Relaxed structures from a DFT study of these cases:
- a 2-atom Ag cluster on Rh(111)
- a single Ag adatom on Rh(111)
- a 3-atom Ag cluster on Rh(111)
- a 4-atom Ag cluster on Rh(111)
- a 5-atom Ag cluster on Rh(111)
- a 6-atom Ag cluster on Rh(111)

They can include metastable forms and reference structures, such as a clean host or a free molecule. Learned potentials proposed many of the starting structures, and made any amorphous part.

A slab (Ag5Rh64, net moment 1.5 μB), relaxed in r2SCAN+rVV10 with the first 32 atoms held:
69
Lattice="10.7147 0 0 5.3573 9.2792 0 0 0 25.1" pbc="T T F"
Rh 1.339 0.774 2
Rh 4.019 0.774 2
Rh 6.696 0.774 2
Rh 9.376 0.774 2
Rh 2.679 3.093 2
Rh 5.357 3.093 2
Rh 8.036 3.093 2
Rh 10.715 3.093 2
Rh 4.019 5.412 2
Rh 6.696 5.412 2
Rh 9.376 5.412 2
Rh 12.054 5.412 2
Rh 5.357 7.732 2
Rh 8.036 7.732 2
Rh 10.715 7.732 2
Rh 13.393 7.732 2
Rh 2.679 1.546 4.187
Rh 5.357 1.546 4.187
Rh 8.036 1.546 4.187
Rh 10.715 1.546 4.187
Rh 4.019 3.866 4.187
Rh 6.696 3.866 4.187
Rh 9.376 3.866 4.187
Rh 12.054 3.866 4.187
Rh 5.357 6.186 4.187
Rh 8.036 6.186 4.187
Rh 10.715 6.186 4.187
Rh 13.393 6.186 4.187
Rh 6.696 8.506 4.187
Rh 9.376 8.506 4.187
Rh 12.054 8.506 4.187
Rh 14.733 8.506 4.187
Rh 6.692 2.32 6.337
Rh 9.379 2.32 6.337
Rh 5.354 4.64 6.339
Rh 8.036 4.637 6.327
Rh 10.717 4.64 6.339
Rh 6.694 6.963 6.344
Rh 9.377 6.963 6.344
Rh 1.342 2.317 6.351
Rh 4.014 2.317 6.351
Rh 13.393 4.65 6.364
Rh 12.061 6.962 6.354
Rh 14.725 6.962 6.354
Rh 5.354 9.273 6.355
Rh 8.036 9.277 6.356
Rh 10.717 9.273 6.355
Rh 13.393 9.273 6.351
Rh 1.341 0.778 8.519
Rh 4.016 0.778 8.519
Rh 6.691 0.81 8.503
Rh 9.38 0.81 8.503
Rh 2.678 3.081 8.518
Rh 5.359 3.092 8.509
Rh 8.036 3.09 8.494
Rh 10.712 3.092 8.509
Rh 4.027 5.378 8.511
Rh 6.725 5.389 8.481
Rh 9.346 5.389 8.481
Rh 12.045 5.378 8.511
Rh 5.392 7.749 8.507
Rh 8.036 7.724 8.525
Rh 10.679 7.748 8.507
Rh 13.393 7.744 8.509
Ag 5.473 6.141 10.746
Ag 10.598 6.139 10.746
Ag 13.393 6.115 10.815
Ag 11.987 8.585 10.782
Ag 14.799 8.586 10.782

A slab (Ag5Rh64), relaxed in RPBE with the first 32 atoms held:
69
Lattice="10.9002 0 0 5.4501 9.4399 0 0 0 25.5347" pbc="T T F"
Rh 1.362 0.787 2.035
Rh 4.088 0.787 2.035
Rh 6.812 0.787 2.035
Rh 9.538 0.787 2.035
Rh 2.725 3.147 2.035
Rh 5.45 3.147 2.035
Rh 8.175 3.147 2.035
Rh 10.9 3.147 2.035
Rh 4.088 5.506 2.035
Rh 6.812 5.506 2.035
Rh 9.538 5.506 2.035
Rh 12.262 5.506 2.035
Rh 5.45 7.866 2.035
Rh 8.175 7.866 2.035
Rh 10.9 7.866 2.035
Rh 13.625 7.866 2.035
Rh 2.725 1.573 4.259
Rh 5.45 1.573 4.259
Rh 8.175 1.573 4.259
Rh 10.9 1.573 4.259
Rh 4.088 3.933 4.259
Rh 6.812 3.933 4.259
Rh 9.538 3.933 4.259
Rh 12.262 3.933 4.259
Rh 5.45 6.293 4.259
Rh 8.175 6.293 4.259
Rh 10.9 6.293 4.259
Rh 13.625 6.293 4.259
Rh 6.812 8.653 4.259
Rh 9.538 8.653 4.259
Rh 12.262 8.653 4.259
Rh 14.988 8.653 4.259
Rh 1.365 2.358 6.445
Rh 4.084 2.358 6.445
Rh 6.808 2.359 6.435
Rh 9.541 2.359 6.435
Rh 5.446 4.722 6.441
Rh 8.175 4.718 6.426
Rh 10.904 4.722 6.441
Rh 6.808 7.083 6.446
Rh 9.542 7.083 6.446
Rh 8.175 9.437 6.45
Rh 13.625 4.734 6.469
Rh 12.271 7.083 6.463
Rh 14.978 7.083 6.463
Rh 5.445 9.431 6.457
Rh 10.904 9.431 6.457
Rh 13.625 9.431 6.456
Rh 1.367 0.793 8.644
Rh 4.083 0.793 8.644
Rh 6.805 0.824 8.636
Rh 9.545 0.824 8.636
Rh 2.725 3.132 8.643
Rh 5.451 3.143 8.634
Rh 8.175 3.142 8.62
Rh 10.899 3.143 8.634
Rh 6.842 5.481 8.613
Rh 9.508 5.481 8.613
Rh 8.175 7.861 8.649
Rh 4.098 5.471 8.658
Rh 12.252 5.471 8.658
Rh 5.487 7.882 8.653
Rh 10.862 7.882 8.653
Rh 13.625 7.882 8.666
Ag 5.6 6.231 10.963
Ag 10.75 6.23 10.963
Ag 13.625 6.213 11.034
Ag 12.173 8.755 10.999
Ag 15.076 8.755 11

A slab (Ag5Rh64, net moment 1.2 μB), relaxed in r2SCAN+rVV10 with the first 32 atoms held:
69
Lattice="10.7147 0 0 5.3573 9.2792 0 0 0 25.1" pbc="T T F"
Rh 1.339 0.774 2
Rh 4.019 0.774 2
Rh 6.696 0.774 2
Rh 9.376 0.774 2
Rh 2.679 3.093 2
Rh 5.357 3.093 2
Rh 8.036 3.093 2
Rh 10.715 3.093 2
Rh 4.019 5.412 2
Rh 6.696 5.412 2
Rh 9.376 5.412 2
Rh 12.054 5.412 2
Rh 5.357 7.732 2
Rh 8.036 7.732 2
Rh 10.715 7.732 2
Rh 13.393 7.732 2
Rh 2.679 1.546 4.187
Rh 5.357 1.546 4.187
Rh 8.036 1.546 4.187
Rh 10.715 1.546 4.187
Rh 4.019 3.866 4.187
Rh 6.696 3.866 4.187
Rh 9.376 3.866 4.187
Rh 12.054 3.866 4.187
Rh 5.357 6.186 4.187
Rh 8.036 6.186 4.187
Rh 10.715 6.186 4.187
Rh 13.393 6.186 4.187
Rh 6.696 8.506 4.187
Rh 9.376 8.506 4.187
Rh 12.054 8.506 4.187
Rh 14.733 8.506 4.187
Rh 5.358 0.004 6.337
Rh 6.698 2.324 6.345
Rh 9.376 2.316 6.344
Rh 2.682 4.638 6.337
Rh 5.362 4.639 6.345
Rh 8.033 4.638 6.339
Rh 10.712 4.641 6.347
Rh 4.017 6.959 6.349
Rh 6.694 6.962 6.344
Rh 9.375 6.956 6.347
Rh 12.054 6.959 6.339
Rh 13.392 9.278 6.349
Rh -0.001 -0.001 6.35
Rh 2.678 0.001 6.35
Rh 1.34 2.319 6.35
Rh 4.011 2.316 6.356
Rh 1.341 0.774 8.512
Rh 4.019 0.774 8.525
Rh 6.698 0.799 8.505
Rh 9.375 0.776 8.516
Rh 2.68 3.093 8.525
Rh 5.357 3.093 8.508
Rh 8.034 3.091 8.507
Rh 10.708 3.065 8.513
Rh 4.041 5.401 8.505
Rh 6.694 5.412 8.507
Rh 9.352 5.4 8.515
Rh 12.056 5.403 8.46
Rh 5.359 7.731 8.516
Rh 8.009 7.74 8.513
Rh 10.707 7.739 8.46
Rh 13.42 7.748 8.518
Ag 10.846 4.622 10.77
Ag 13.355 6.069 10.759
Ag 9.426 7.082 10.77
Ag 11.934 8.531 10.759
Ag 11.396 6.58 12.627

A slab (Ag5Rh64), relaxed in RPBE with the first 32 atoms held:
69
Lattice="10.9002 0 0 5.4501 9.4399 0 0 0 25.5347" pbc="T T F"
Rh 1.362 0.787 2.035
Rh 4.088 0.787 2.035
Rh 6.812 0.787 2.035
Rh 9.538 0.787 2.035
Rh 2.725 3.147 2.035
Rh 5.45 3.147 2.035
Rh 8.175 3.147 2.035
Rh 10.9 3.147 2.035
Rh 4.088 5.506 2.035
Rh 6.812 5.506 2.035
Rh 9.538 5.506 2.035
Rh 12.262 5.506 2.035
Rh 5.45 7.866 2.035
Rh 8.175 7.866 2.035
Rh 10.9 7.866 2.035
Rh 13.625 7.866 2.035
Rh 2.725 1.573 4.259
Rh 5.45 1.573 4.259
Rh 8.175 1.573 4.259
Rh 10.9 1.573 4.259
Rh 4.088 3.933 4.259
Rh 6.812 3.933 4.259
Rh 9.538 3.933 4.259
Rh 12.262 3.933 4.259
Rh 5.45 6.293 4.259
Rh 8.175 6.293 4.259
Rh 10.9 6.293 4.259
Rh 13.625 6.293 4.259
Rh 6.812 8.653 4.259
Rh 9.538 8.653 4.259
Rh 12.262 8.653 4.259
Rh 14.988 8.653 4.259
Rh 5.452 0 6.441
Rh 1.362 2.361 6.449
Rh 6.815 2.362 6.444
Rh 9.539 2.357 6.444
Rh 2.726 4.721 6.44
Rh 5.454 4.72 6.444
Rh 8.175 4.72 6.44
Rh 6.811 7.082 6.444
Rh 12.261 7.079 6.449
Rh 5.448 9.439 6.446
Rh 8.176 9.439 6.449
Rh 4.081 2.356 6.45
Rh 10.899 4.724 6.455
Rh 9.54 7.077 6.454
Rh 14.984 7.08 6.452
Rh 13.623 9.436 6.452
Rh 1.364 0.787 8.639
Rh 6.815 0.812 8.64
Rh 9.54 0.79 8.642
Rh 5.45 3.147 8.634
Rh 8.171 3.144 8.634
Rh 10.893 3.12 8.649
Rh 4.11 5.496 8.64
Rh 6.808 5.504 8.634
Rh 12.266 5.494 8.612
Rh 5.454 7.866 8.642
Rh 8.148 7.874 8.648
Rh 10.891 7.876 8.612
Rh 4.087 0.791 8.65
Rh 2.729 3.143 8.65
Rh 9.515 5.493 8.659
Rh 13.653 7.882 8.662
Ag 11.029 4.688 10.99
Ag 13.602 6.171 10.979
Ag 9.575 7.208 10.991
Ag 12.145 8.693 10.979
Ag 11.595 6.693 12.939

A slab (Ag6Rh64), relaxed in PBEsol with the first 32 atoms held:
70
Lattice="10.692 0 0 5.346 9.2596 0 0 0 25.047" pbc="T T F"
Rh 1.336 0.772 1.996
Rh 4.01 0.772 1.996
Rh 6.682 0.772 1.996
Rh 9.356 0.772 1.996
Rh 2.673 3.087 1.996
Rh 5.346 3.087 1.996
Rh 8.019 3.087 1.996
Rh 10.692 3.087 1.996
Rh 4.01 5.401 1.996
Rh 6.682 5.401 1.996
Rh 9.356 5.401 1.996
Rh 12.028 5.401 1.996
Rh 5.346 7.716 1.996
Rh 8.019 7.716 1.996
Rh 10.692 7.716 1.996
Rh 13.365 7.716 1.996
Rh 2.673 1.543 4.178
Rh 5.346 1.543 4.178
Rh 8.019 1.543 4.178
Rh 10.692 1.543 4.178
Rh 4.01 3.858 4.178
Rh 6.682 3.858 4.178
Rh 9.356 3.858 4.178
Rh 12.028 3.858 4.178
Rh 5.346 6.173 4.178
Rh 8.019 6.173 4.178
Rh 10.692 6.173 4.178
Rh 13.365 6.173 4.178
Rh 6.682 8.488 4.178
Rh 9.356 8.488 4.178
Rh 12.028 8.488 4.178
Rh 14.702 8.488 4.178
Rh 0.002 0.003 6.325
Rh 2.68 0.004 6.34
Rh 5.342 0.004 6.34
Rh 8.021 0.003 6.324
Rh 1.346 2.311 6.345
Rh 4.011 2.309 6.34
Rh 6.676 2.311 6.345
Rh 9.357 2.316 6.333
Rh 2.672 4.629 6.324
Rh 5.35 4.629 6.324
Rh 8.021 4.63 6.333
Rh 10.694 4.631 6.333
Rh 4.011 6.945 6.306
Rh 6.686 6.944 6.324
Rh 12.028 6.944 6.324
Rh 9.357 6.955 6.345
Rh 1.303 0.785 8.486
Rh 4.011 0.773 8.485
Rh 6.721 0.786 8.486
Rh 9.357 0.77 8.489
Rh 2.646 3.112 8.486
Rh 5.377 3.113 8.486
Rh 8.032 3.094 8.486
Rh 10.683 3.094 8.485
Rh 4.012 5.434 8.456
Rh 6.683 5.404 8.489
Rh 9.358 5.39 8.485
Rh 12.032 5.403 8.49
Rh 5.321 7.702 8.456
Rh 8.014 7.68 8.486
Rh 10.701 7.68 8.486
Rh 13.394 7.702 8.456
Ag 4.011 3.978 10.704
Ag 6.582 8.429 10.704
Ag 12.133 8.431 10.704
Ag 2.6 1.587 10.776
Ag 5.422 1.588 10.775
Ag 9.358 8.403 10.775

A slab (Ag6Rh64), relaxed in PBEsol with the first 32 atoms held:
70
Lattice="10.692 0 0 5.346 9.2596 0 0 0 25.047" pbc="T T F"
Rh 1.336 0.772 1.996
Rh 4.01 0.772 1.996
Rh 6.682 0.772 1.996
Rh 9.356 0.772 1.996
Rh 2.673 3.087 1.996
Rh 5.346 3.087 1.996
Rh 8.019 3.087 1.996
Rh 10.692 3.087 1.996
Rh 4.01 5.401 1.996
Rh 6.682 5.401 1.996
Rh 9.356 5.401 1.996
Rh 12.028 5.401 1.996
Rh 5.346 7.716 1.996
Rh 8.019 7.716 1.996
Rh 10.692 7.716 1.996
Rh 13.365 7.716 1.996
Rh 2.673 1.543 4.178
Rh 5.346 1.543 4.178
Rh 8.019 1.543 4.178
Rh 10.692 1.543 4.178
Rh 4.01 3.858 4.178
Rh 6.682 3.858 4.178
Rh 9.356 3.858 4.178
Rh 12.028 3.858 4.178
Rh 5.346 6.173 4.178
Rh 8.019 6.173 4.178
Rh 10.692 6.173 4.178
Rh 13.365 6.173 4.178
Rh 6.682 8.488 4.178
Rh 9.356 8.488 4.178
Rh 12.028 8.488 4.178
Rh 14.702 8.488 4.178
Rh 2.678 0.001 6.319
Rh 8.018 0 6.332
Rh 10.69 0.002 6.316
Rh 1.337 2.316 6.312
Rh 4.013 2.318 6.324
Rh 6.683 2.324 6.349
Rh 9.356 2.316 6.327
Rh 2.676 4.634 6.329
Rh 5.354 4.632 6.345
Rh 10.691 4.632 6.333
Rh 4.012 6.941 6.34
Rh 6.683 6.943 6.33
Rh 9.356 6.943 6.331
Rh 12.033 6.944 6.338
Rh 10.696 9.258 6.327
Rh 8.015 4.626 6.353
Rh 6.66 0.741 8.481
Rh 1.341 0.773 8.463
Rh 4.007 0.772 8.475
Rh 9.384 0.753 8.47
Rh 2.647 3.066 8.459
Rh 5.335 3.057 8.496
Rh 8.026 3.072 8.493
Rh 10.723 3.072 8.467
Rh 3.974 5.422 8.483
Rh 6.68 5.42 8.489
Rh 9.396 5.425 8.486
Rh 12.031 5.399 8.497
Rh 10.693 7.72 8.485
Rh 13.365 7.727 8.504
Rh 5.349 7.751 8.474
Rh 8.028 7.755 8.471
Ag 8.041 1.426 10.712
Ag 3.895 3.836 10.707
Ag 9.465 3.845 10.735
Ag 5.277 6.264 10.74
Ag 8.075 6.274 10.735
Ag 6.667 3.832 10.82

A slab (Ag6Rh64), relaxed in PBEsol with the first 32 atoms held:
70
Lattice="10.692 0 0 5.346 9.2596 0 0 0 25.047" pbc="T T F"
Rh 1.336 0.772 1.996
Rh 4.01 0.772 1.996
Rh 6.682 0.772 1.996
Rh 9.356 0.772 1.996
Rh 2.673 3.087 1.996
Rh 5.346 3.087 1.996
Rh 8.019 3.087 1.996
Rh 10.692 3.087 1.996
Rh 4.01 5.401 1.996
Rh 6.682 5.401 1.996
Rh 9.356 5.401 1.996
Rh 12.028 5.401 1.996
Rh 5.346 7.716 1.996
Rh 8.019 7.716 1.996
Rh 10.692 7.716 1.996
Rh 13.365 7.716 1.996
Rh 2.673 1.543 4.178
Rh 5.346 1.543 4.178
Rh 8.019 1.543 4.178
Rh 10.692 1.543 4.178
Rh 4.01 3.858 4.178
Rh 6.682 3.858 4.178
Rh 9.356 3.858 4.178
Rh 12.028 3.858 4.178
Rh 5.346 6.173 4.178
Rh 8.019 6.173 4.178
Rh 10.692 6.173 4.178
Rh 13.365 6.173 4.178
Rh 6.682 8.488 4.178
Rh 9.356 8.488 4.178
Rh 12.028 8.488 4.178
Rh 14.702 8.488 4.178
Rh 5.35 0.002 6.336
Rh 8.017 0.007 6.334
Rh 1.345 2.314 6.319
Rh 4.011 2.312 6.326
Rh 6.691 2.322 6.348
Rh 9.355 2.317 6.327
Rh 5.346 4.631 6.325
Rh 8.018 4.621 6.348
Rh 10.686 4.63 6.334
Rh 13.358 4.629 6.323
Rh 6.687 6.946 6.326
Rh 9.357 6.942 6.336
Rh 12.028 6.947 6.334
Rh 14.7 6.953 6.323
Rh 5.352 9.255 6.32
Rh 8.026 9.257 6.328
Rh 3.955 5.435 8.448
Rh 6.677 0.743 8.5
Rh 9.395 0.749 8.459
Rh 1.348 0.767 8.472
Rh 4.001 0.767 8.495
Rh 2.672 3.086 8.487
Rh 5.326 3.113 8.453
Rh 8.028 3.083 8.516
Rh 10.734 3.066 8.458
Rh 6.651 5.409 8.453
Rh 9.38 5.424 8.5
Rh 12.023 5.4 8.488
Rh 5.348 7.72 8.486
Rh 8.021 7.729 8.495
Rh 10.689 7.72 8.49
Rh 13.366 7.725 8.489
Ag 8.156 1.356 10.728
Ag 5.378 1.786 10.745
Ag 9.588 3.835 10.728
Ag 5.173 4.732 10.697
Ag 7.827 6.026 10.745
Ag 7.194 3.565 11.941

A slab (Ag6Rh64), relaxed in PBEsol with the first 32 atoms held:
70
Lattice="10.692 0 0 5.346 9.2596 0 0 0 25.047" pbc="T T F"
Rh 1.336 0.772 1.996
Rh 4.01 0.772 1.996
Rh 6.682 0.772 1.996
Rh 9.356 0.772 1.996
Rh 2.673 3.087 1.996
Rh 5.346 3.087 1.996
Rh 8.019 3.087 1.996
Rh 10.692 3.087 1.996
Rh 4.01 5.401 1.996
Rh 6.682 5.401 1.996
Rh 9.356 5.401 1.996
Rh 12.028 5.401 1.996
Rh 5.346 7.716 1.996
Rh 8.019 7.716 1.996
Rh 10.692 7.716 1.996
Rh 13.365 7.716 1.996
Rh 2.673 1.543 4.178
Rh 5.346 1.543 4.178
Rh 8.019 1.543 4.178
Rh 10.692 1.543 4.178
Rh 4.01 3.858 4.178
Rh 6.682 3.858 4.178
Rh 9.356 3.858 4.178
Rh 12.028 3.858 4.178
Rh 5.346 6.173 4.178
Rh 8.019 6.173 4.178
Rh 10.692 6.173 4.178
Rh 13.365 6.173 4.178
Rh 6.682 8.488 4.178
Rh 9.356 8.488 4.178
Rh 12.028 8.488 4.178
Rh 14.702 8.488 4.178
Rh 0.002 0.003 6.32
Rh 8.02 0.003 6.336
Rh 1.337 2.314 6.32
Rh 4.008 2.319 6.327
Rh 6.685 2.316 6.339
Rh 9.344 2.323 6.341
Rh 5.342 4.634 6.32
Rh 8.021 4.629 6.339
Rh 10.691 4.63 6.335
Rh 13.361 4.631 6.334
Rh 6.68 6.946 6.327
Rh 9.362 6.941 6.332
Rh 12.033 6.944 6.334
Rh 14.7 6.95 6.334
Rh 8.033 9.253 6.32
Rh 10.699 9.258 6.332
Rh 1.384 0.746 8.447
Rh 9.379 0.761 8.45
Rh 10.715 3.075 8.45
Rh 4.014 0.773 8.481
Rh 6.665 0.754 8.496
Rh 2.672 3.083 8.493
Rh 5.301 3.113 8.46
Rh 8.014 3.091 8.511
Rh 4 5.409 8.479
Rh 6.639 5.43 8.46
Rh 9.365 5.428 8.495
Rh 12.039 5.414 8.505
Rh 5.351 7.722 8.493
Rh 8.022 7.715 8.481
Rh 10.691 7.719 8.483
Rh 13.361 7.705 8.505
Ag 10.838 1.462 10.686
Ag 6.457 2.351 10.733
Ag 7.882 4.816 10.733
Ag 8.218 0.171 10.758
Ag 10.649 4.377 10.758
Ag 8.836 2.62 11.992

A slab (Ag6Rh64, net moment 1.8 μB), relaxed in r2SCAN+rVV10 with the first 32 atoms held:
70
Lattice="10.7147 0 0 5.3573 9.2792 0 0 0 25.1" pbc="T T F"
Rh 1.339 0.774 2
Rh 4.019 0.774 2
Rh 6.696 0.774 2
Rh 9.376 0.774 2
Rh 2.679 3.093 2
Rh 5.357 3.093 2
Rh 8.036 3.093 2
Rh 10.715 3.093 2
Rh 4.019 5.412 2
Rh 6.696 5.412 2
Rh 9.376 5.412 2
Rh 12.054 5.412 2
Rh 5.357 7.732 2
Rh 8.036 7.732 2
Rh 10.715 7.732 2
Rh 13.393 7.732 2
Rh 2.679 1.546 4.187
Rh 5.357 1.546 4.187
Rh 8.036 1.546 4.187
Rh 10.715 1.546 4.187
Rh 4.019 3.866 4.187
Rh 6.696 3.866 4.187
Rh 9.376 3.866 4.187
Rh 12.054 3.866 4.187
Rh 5.357 6.186 4.187
Rh 8.036 6.186 4.187
Rh 10.715 6.186 4.187
Rh 13.393 6.186 4.187
Rh 6.696 8.506 4.187
Rh 9.376 8.506 4.187
Rh 12.054 8.506 4.187
Rh 14.733 8.506 4.187
Rh 8.035 0.004 6.341
Rh 10.715 0.004 6.341
Rh 5.36 4.637 6.341
Rh 13.39 4.637 6.34
Rh 4.018 6.959 6.32
Rh 6.7 6.957 6.341
Rh 12.05 6.957 6.341
Rh 2.685 0.003 6.353
Rh 5.351 0.003 6.354
Rh 1.348 2.315 6.363
Rh 4.018 2.312 6.353
Rh 6.688 2.315 6.363
Rh 9.375 2.321 6.355
Rh 8.037 4.638 6.355
Rh 10.713 4.639 6.355
Rh 9.375 6.969 6.363
Rh 1.304 0.784 8.511
Rh 4.018 0.773 8.509
Rh 6.731 0.784 8.511
Rh 9.375 0.768 8.521
Rh 2.652 3.117 8.511
Rh 5.384 3.117 8.511
Rh 8.044 3.097 8.52
Rh 10.706 3.097 8.52
Rh 4.018 5.445 8.478
Rh 6.692 5.415 8.521
Rh 9.375 5.403 8.52
Rh 12.058 5.415 8.521
Rh 5.329 7.716 8.478
Rh 8.028 7.697 8.511
Rh 10.722 7.697 8.511
Rh 13.421 7.716 8.478
Ag 4.017 4 10.748
Ag 6.581 8.438 10.748
Ag 12.169 8.439 10.748
Ag 2.596 1.593 10.818
Ag 5.439 1.594 10.818
Ag 9.375 8.411 10.818

A slab (Ag6Rh64), relaxed in RPBE with the first 32 atoms held:
70
Lattice="10.9002 0 0 5.4501 9.4399 0 0 0 25.5347" pbc="T T F"
Rh 1.362 0.787 2.035
Rh 4.088 0.787 2.035
Rh 6.812 0.787 2.035
Rh 9.538 0.787 2.035
Rh 2.725 3.147 2.035
Rh 5.45 3.147 2.035
Rh 8.175 3.147 2.035
Rh 10.9 3.147 2.035
Rh 4.088 5.506 2.035
Rh 6.812 5.506 2.035
Rh 9.538 5.506 2.035
Rh 12.262 5.506 2.035
Rh 5.45 7.866 2.035
Rh 8.175 7.866 2.035
Rh 10.9 7.866 2.035
Rh 13.625 7.866 2.035
Rh 2.725 1.573 4.259
Rh 5.45 1.573 4.259
Rh 8.175 1.573 4.259
Rh 10.9 1.573 4.259
Rh 4.088 3.933 4.259
Rh 6.812 3.933 4.259
Rh 9.538 3.933 4.259
Rh 12.262 3.933 4.259
Rh 5.45 6.293 4.259
Rh 8.175 6.293 4.259
Rh 10.9 6.293 4.259
Rh 13.625 6.293 4.259
Rh 6.812 8.653 4.259
Rh 9.538 8.653 4.259
Rh 12.262 8.653 4.259
Rh 14.988 8.653 4.259
Rh 0.002 0.004 6.441
Rh 8.172 0.003 6.441
Rh 9.537 2.36 6.448
Rh 2.722 4.716 6.441
Rh 5.452 4.716 6.441
Rh 8.175 4.719 6.448
Rh 10.899 4.719 6.448
Rh 4.087 7.08 6.421
Rh 6.817 7.08 6.441
Rh 12.258 7.079 6.441
Rh 2.733 0.004 6.461
Rh 5.442 0.004 6.461
Rh 1.374 2.353 6.467
Rh 4.087 2.35 6.461
Rh 6.801 2.353 6.467
Rh 9.537 7.093 6.467
Rh 9.537 0.785 8.644
Rh 8.186 3.153 8.643
Rh 10.889 3.153 8.643
Rh 4.087 5.539 8.609
Rh 6.811 5.507 8.644
Rh 9.537 5.494 8.643
Rh 12.264 5.507 8.643
Rh 5.421 7.85 8.609
Rh 13.653 7.85 8.609
Rh 1.326 0.796 8.655
Rh 4.087 0.786 8.661
Rh 6.849 0.797 8.655
Rh 2.697 3.173 8.655
Rh 5.477 3.173 8.655
Rh 8.165 7.83 8.655
Rh 10.909 7.83 8.655
Ag 2.625 1.63 11.033
Ag 5.549 1.631 11.033
Ag 4.087 4.101 10.962
Ag 9.537 8.538 11.033
Ag 6.667 8.569 10.962
Ag 12.408 8.57 10.962

A slab (Ag6Rh64, net moment 1.8 μB), relaxed in r2SCAN+rVV10 with the first 32 atoms held:
70
Lattice="10.7147 0 0 5.3573 9.2792 0 0 0 25.1" pbc="T T F"
Rh 1.339 0.774 2
Rh 4.019 0.774 2
Rh 6.696 0.774 2
Rh 9.376 0.774 2
Rh 2.679 3.093 2
Rh 5.357 3.093 2
Rh 8.036 3.093 2
Rh 10.715 3.093 2
Rh 4.019 5.412 2
Rh 6.696 5.412 2
Rh 9.376 5.412 2
Rh 12.054 5.412 2
Rh 5.357 7.732 2
Rh 8.036 7.732 2
Rh 10.715 7.732 2
Rh 13.393 7.732 2
Rh 2.679 1.546 4.187
Rh 5.357 1.546 4.187
Rh 8.036 1.546 4.187
Rh 10.715 1.546 4.187
Rh 4.019 3.866 4.187
Rh 6.696 3.866 4.187
Rh 9.376 3.866 4.187
Rh 12.054 3.866 4.187
Rh 5.357 6.186 4.187
Rh 8.036 6.186 4.187
Rh 10.715 6.186 4.187
Rh 13.393 6.186 4.187
Rh 6.696 8.506 4.187
Rh 9.376 8.506 4.187
Rh 12.054 8.506 4.187
Rh 14.733 8.506 4.187
Rh 2.679 0 6.328
Rh 8.034 0.002 6.348
Rh 1.342 2.322 6.332
Rh 4.02 2.321 6.341
Rh 9.373 2.322 6.345
Rh 13.394 4.643 6.35
Rh 6.697 6.956 6.34
Rh 9.379 6.955 6.346
Rh 14.729 6.959 6.346
Rh 5.356 9.276 6.338
Rh 5.361 0.001 6.35
Rh 6.696 2.327 6.371
Rh 5.366 4.636 6.367
Rh 8.033 4.632 6.359
Rh 10.71 4.642 6.359
Rh 12.052 6.957 6.36
Rh 6.697 0.732 8.512
Rh 1.338 0.771 8.493
Rh 3.99 0.756 8.49
Rh 9.405 0.75 8.495
Rh 2.648 3.078 8.493
Rh 5.34 3.095 8.518
Rh 8.053 3.088 8.515
Rh 10.743 3.075 8.5
Rh 4.003 5.449 8.509
Rh 6.678 5.437 8.52
Rh 9.409 5.436 8.509
Rh 12.062 5.408 8.537
Rh 5.36 7.735 8.506
Rh 10.708 7.735 8.53
Rh 13.396 7.735 8.517
Rh 8.033 7.768 8.483
Ag 5.28 1.445 10.78
Ag 8.102 1.433 10.78
Ag 3.888 3.906 10.758
Ag 9.498 3.884 10.785
Ag 8.071 6.313 10.751
Ag 6.679 3.893 10.862

A slab (Ag6Rh64), relaxed in RPBE with the first 32 atoms held:
70
Lattice="10.9002 0 0 5.4501 9.4399 0 0 0 25.5347" pbc="T T F"
Rh 1.362 0.787 2.035
Rh 4.088 0.787 2.035
Rh 6.812 0.787 2.035
Rh 9.538 0.787 2.035
Rh 2.725 3.147 2.035
Rh 5.45 3.147 2.035
Rh 8.175 3.147 2.035
Rh 10.9 3.147 2.035
Rh 4.088 5.506 2.035
Rh 6.812 5.506 2.035
Rh 9.538 5.506 2.035
Rh 12.262 5.506 2.035
Rh 5.45 7.866 2.035
Rh 8.175 7.866 2.035
Rh 10.9 7.866 2.035
Rh 13.625 7.866 2.035
Rh 2.725 1.573 4.259
Rh 5.45 1.573 4.259
Rh 8.175 1.573 4.259
Rh 10.9 1.573 4.259
Rh 4.088 3.933 4.259
Rh 6.812 3.933 4.259
Rh 9.538 3.933 4.259
Rh 12.262 3.933 4.259
Rh 5.45 6.293 4.259
Rh 8.175 6.293 4.259
Rh 10.9 6.293 4.259
Rh 13.625 6.293 4.259
Rh 6.812 8.653 4.259
Rh 9.538 8.653 4.259
Rh 12.262 8.653 4.259
Rh 14.988 8.653 4.259
Rh 1.368 2.36 6.438
Rh 4.089 2.357 6.443
Rh 9.536 2.361 6.445
Rh 5.452 4.719 6.449
Rh 13.619 4.72 6.441
Rh 6.816 7.08 6.443
Rh 12.261 7.081 6.45
Rh 14.985 7.085 6.441
Rh 5.453 9.435 6.438
Rh 8.181 9.436 6.447
Rh 5.453 0.002 6.453
Rh 8.171 0.007 6.454
Rh 6.819 2.367 6.467
Rh 8.172 4.711 6.467
Rh 10.892 4.719 6.454
Rh 9.538 7.076 6.453
Rh 1.369 0.782 8.63
Rh 9.571 0.764 8.625
Rh 2.721 3.145 8.643
Rh 10.937 3.129 8.625
Rh 5.428 3.168 8.621
Rh 4.038 5.535 8.619
Rh 6.783 5.515 8.621
Rh 12.259 5.505 8.646
Rh 5.449 7.871 8.643
Rh 10.896 7.869 8.646
Rh 13.624 7.87 8.646
Rh 4.075 0.78 8.652
Rh 6.805 0.756 8.667
Rh 8.185 3.14 8.67
Rh 9.56 5.528 8.667
Rh 8.175 7.88 8.652
Ag 8.305 1.387 10.989
Ag 5.449 1.806 11.005
Ag 9.765 3.913 10.989
Ag 5.298 4.807 10.958
Ag 7.973 6.178 11.005
Ag 7.337 3.631 12.413
